First-principles data

formula; space group; case; method; atomic magnetic moment of germanium [μ_B]; relaxation volume [Å^3]; minimum Ge-C distance [Å]; minimum Ge-Al distance [Å]
V2AlC (vanadium aluminum carbide); #194; Ge atom occupying a vanadium lattice site; r2SCAN; 0; 2.8; 2.17; 2.69